Calculated properties

HISS run on W3Mo2Ni intermetallic [#38], (0 1 0)-oriented surface, d_slab = 8.1 Å finished: theoretical energy gap = 0.00 eV
r2SCAN meta-GGA run on platinum silver fluoride (PtAgF6) [#148] finished: a = 5.063 angstrom, cell length c = 14.69 angstrom
GGA-PBEsol run on Ti15VMo8Co8 intermetallic [#216] finished: DOS near E_F (about ±0.4 eV) = 0.873 states/eV per atom
N12 run on TaW2MoSe8 [Cm], neutral W vacancy (site 1 of 2), 24-atom cell (remark: doubtful: the average over energy may be far from the value at the Fermi level itself, and can even change the other way) finished: DOS near E_F (about ±0.4 eV) = 0.428 states/eV per atom